Computed values

When Nb on Al's site in B2 RuAl (Pm-3m) is calculated with PBEsol (remark: not checked against measurements), the triply degenerate eigenvalue of the elastic dipole tensor (> 0 for dilatation of the crystal) is 6.6 eV.
When Ru on Al's site in B2 NiAl (Pm-3m) is calculated with PBEsol (remark: not checked against measurements), the triply degenerate eigenvalue of the elastic dipole tensor (> 0 for dilatation of the crystal) is 1.4 eV.
We ran r²SCAN on a substitutional Au dopant in diamond (carbon) (in its lowest form at each charge) and found that its principal value of the isotropic elastic dipole tensor, P, for q = 0 (positive = expansive) is 44.5 eV.
When an interstitial Ca atom in c-silicon (in the lowest form on its migration path) is calculated with r²SCAN (remark: this method missed its lab check), the elastic dipole P at charge +2, Fermi level at the valence band maximum, with Pij = P δij (positive for expansion of the host) is 14.9 eV.
We ran RPBE on Hf on Ni's site in Ni (Fm-3m) (remark: this method missed its lab check) and found that its triply degenerate eigenvalue of the elastic dipole tensor (> 0 for dilatation of the crystal) is 10.5 eV.
We ran r²SCAN on S at the Si position in CaF2-type nickel disilicide (remark: not checked against measurements) and found that its triply degenerate eigenvalue of the elastic dipole tensor (> 0 for dilatation of the crystal) is 4.2 eV.
When interstitial Mn in zinc-blende GaAs (F-43m) (in the lowest form on its migration path) is calculated with r²SCAN (remark: this method missed its lab check), the elastic dipole P at charge +2, Fermi level at the valence band maximum, with Pij = P δij (positive for expansion of the host) is 8.3 eV.
We ran PBEsol on interstitial Pd in 3C-SiC (F-43m) (in the lowest form on its migration path) (remark: a rival form or path lies close; not checked against measurements) and found that its principal value of the isotropic elastic dipole tensor, P, for q = 0 (positive = expansive) is 24.1 eV.
When a monovacancy in body-centered cubic niobium (in the lowest form on its migration path) is calculated with RPBE (remark: the same calculation in PBEsol missed its lab check), the triply degenerate eigenvalue of the elastic dipole tensor (> 0 for dilatation of the crystal) is -7.9 eV.
When a substitutional Cu dopant in bcc tungsten is calculated with r²SCAN (remark: the same calculation in PBEsol missed its lab check), the triply degenerate eigenvalue of the elastic dipole tensor (> 0 for dilatation of the crystal) is -6.1 eV.
We ran HSE06 on Li at the Mg position in B1 magnesium oxide (in its lowest form at each charge) (remark: not checked against measurements) and found that its elastic dipole P at charge -1, Fermi level at the valence band maximum, with Pij = P δij (positive for expansion of the host) is 0.3 eV.
When W on Ga's site in zinc-blende GaP (F-43m) (in its lowest form at each charge) is calculated with DD-r²SCAN (remark: not checked against measurements), the elastic dipole P at charge +1, Fermi level at the valence band maximum, with Pij = P δij (positive for expansion of the host) is 2.7 eV.